Simulation summary

Task: estimate the PBE+D3 result for a (10-11) slab of SnP3 [R-3m] (5.4 Å thick layer).
Answer: density of states within about 0.2 eV of the Fermi level 0.259 states/eV per atom